First-principles data

a substrate-free ZrO2 film with a thickness of 8 cation layers, cut parallel to the (101) plane of the polar Pca21 crystal (c-axis polarization, NH-for-O substitution on both sides of the slab (3 per side, cell area 37 Å²)) was studied in LDA on r²SCAN+rVV10 geometries (remark: not checked against measurements; includes the effect of the field from its faces' net charge; it may have no barrier to the lower form; only metastable), where its surface excess energy per unit area, averaged over the top and bottom surfaces and referenced to the crystal and free NH3 and H2O at 0 K equals 3.205 J/m^2 and its ΔE vs. bulk m-phase (P21/c) and free NH3 and H2O at 0 K equals 967.3 meV per cation.